{"compound": "rhombohedral magnesium metasilicate", "space_group": "R32", "system": "-2.4% axial strain in the [11̄00] direction", "method": "PBEsol+D3", "mean electron effective mass [electron masses]": 0.37}